Calculated properties

[PBEsol on HSE06 geometries] wurtzite GaN in P63mc, vacant N site paired with Mg at the Ga position, charge +1, spin 1/2, about Cs symmetry, nucleus: Ga with 4 N at 1.93 to 2.00 Å, 5.29 Å from the atom with the most spin, mean of 2 alike (remark: this charge is never the stable one; rough, as it's sensitive to the k-mesh; the isotropic part lacks core polarization): isotropic hyperfine parameter a(⁶⁹Ga) = 23.5 MHz, anisotropic part (A∥ − a_iso)/2 of the ⁶⁹Ga hyperfine interaction = 1.68 MHz